First-principles data

compound  case  theory  remark  result
surface dissociation step H2(ad) → 2 H(ad) on rhodium(211) with a pre-existing oxygen coverage of 7.5 atoms per nm²  periodic surface cell of 1.07 square nanometres  harmonic transition-state theory on RPBE//rev-vdW-DF2  -  log10 of the forward rate constant in s⁻¹ (200 °C) 12.9; log10 of the forward rate constant in s⁻¹ (300 °C) 12.9; log10 of the forward rate constant in s⁻¹ (400 °C) 12.9; log10 of the backward rate constant in s⁻¹ (300 °C, per site at unit coverages) 10.5
reaction Ir(EtCp)* + H* → Ir* + EtCpH* on Ir(211)  EtCpH: 1-ethylcyclopentadiene  harmonic transition-state theory on optB88-vdW//rev-vdW-DF2  the same calculation in rev-vdW-DF2 missed its lab check on barriers; an adsorbate's ring lies on the surface, and has nearly left its metal; the saddle is only one stage's, and another may be higher; DFT didn't follow the whole path  log10 of the forward rate constant in s⁻¹ (200 °C, per site at unit coverages) -1.8; log10 of the forward rate constant in s⁻¹ (300 °C, per site at unit coverages) 1.0; log10 of the forward rate constant in s⁻¹ (400 °C, per site at unit coverages) 2.9